Computed values

r²SCAN+rVV10//rev-vdW-DF2 predicts that the reaction Ir(acac)(CO)2* → Ir(CH3C(O)CC(CH3)O)(CO)2* + H* on Ir(111) precovered with 7.4 O per nm² (1.61 nm² cell, acac: acetylacetonate) (remark: the same calculation in rev-vdW-DF2 missed its lab check on clean surfaces' barriers; the barrier may be far too high, as the path may not begin at the reactant's lowest pose) has an activation energy from the adsorbed reactant of 1.53 eV.
optB88-vdW//rev-vdW-DF2 gives the reaction Ru(cod)(CO)3* → Ru(cyclo[CCH2CH2CHCHCH2CH2CH])(CO)3* + H* on Ru(0001) precovered with 7.5 CO per nm² (1.59 nm² cell, cod: 1,5-cyclooctadiene) (remark: the same calculation in rev-vdW-DF2 missed its lab check on clean surfaces' barriers; a ligand is bound by another atom than usual) an activation energy from the adsorbed reactant of 0.70 eV.
RPBE//rev-vdW-DF2 gives the reaction Mo(PhEt)2* → Mo(cyclo[C(CHCH3)CHCHCHCHCH])(PhEt)* + H* on Mo(321) precovered with 5.4 CO per nm² (1.67 nm² cell, PhEt: ethylbenzene) (remark: an adsorbate's ring lies on the surface, and has nearly left its metal; the barrier may be too low, as DFT didn't follow the whole path) an activation energy from the adsorbed reactant of 1.21 eV.
RPBE//rev-vdW-DF2 gives cyclo[CH(O)CHCHCHCH]* → cyclo[CCHCH(O)CHCH]* + H* on Rh(100) an activation energy from the adsorbed reactant of 1.03 eV.